We ran r2SCAN+SOC on Tl2PdF6 in P-3m1, no. 164 and found that its theoretical band gap is 2.03 eV. When the (100) surface of Au2Cu13 in P-1 (10.7 Å film) is calculated with PET-OMAD-S (machine-learned potential), the surface energy is 1.86 J/m². When Al substituting for B in CuHg2BSe4 in I-4 (1 in 5) is calculated with PBEsol+D3(BJ), the theoretical gap between filled and empty levels is 0.000 eV. When the (101) surface of Sc3RhCo2 in P4/mmm (8.9 Å film) is calculated with hybrid DFT (HSE06), the net magnetic moment is 0.20 μB per atom. When a (100) slab of Ni2CoVSi5 in Imm2, no. 44 (7.6 Å thick) is calculated with HISS, the theoretical band gap is 0.00 eV. We ran PBEsol+DMFT on CuNb2Ti in P4mm, no. 99 and found that its theoretical band gap is 0.00 eV. When a (10-10) slab of NiMoAs in P-62m, no. 189 (15.5 Å thick) is calculated with DFT (PBEsol), the surface energy is 2.05 J/m². We ran PET-MAD-S 1.6 (machine-learned potential) on B at the Zn position in tetragonal ordered Hg0.5Zn0.5Se in #115 (1 in 8) and found that its substitution energy is 2.47 eV.